* La6P2Se3S (C2, #5): PBEsol lowest optical phonon at the zone centre (negative if imaginary) 80.40 cm⁻¹
* BiSrLi (P6_3/mmc, #194): SevenNet-l3i5+D3(BJ) (machine-learned potential) lowest optical phonon at the zone centre (negative if imaginary) -30.20 cm⁻¹
* Zn2Hg2MgSe5 (I-4m2, #119): r2SCAN lowest optical phonon at the zone centre (negative if imaginary) 12.54 cm⁻¹
* Al2Ti (P6_222, #180), on the lattice of TiSi2: HISS lowest optical phonon at the zone centre (negative if imaginary) -156.5 cm⁻¹
* WSi5C6 (P3m1, #156): PBEsol lowest optical phonon at the zone centre (negative if imaginary) 73.66 cm⁻¹
* cesium hexafluoroiodate(V) (CsIF6) (R-3m, #166): SevenNet-l3i5 (machine-learned potential) lowest optical phonon at the zone centre (negative if imaginary) -97.51 cm⁻¹
* Ge2SiN4 (Fd-3m, #227), +1% biaxial strain in the (111) plane: PBEsol lowest optical phonon at the zone centre (negative if imaginary) 139.8 cm⁻¹, mean lattice thermal conductivity at 300 K 41.75 W/(m K), lattice thermal conductivity across the c axis at 300 K 41.25 W/(m K), lattice thermal conductivity along the c axis at 300 K 42.75 W/(m K), mean lattice thermal conductivity at 300 K with a single isotope of each element 44.11 W/(m K)
* Ni2PdMoGe2 (P4mm, #99), -1.5% uniaxial strain along [001]: r2SCAN lowest optical phonon at the zone centre (negative if imaginary) 98.77 cm⁻¹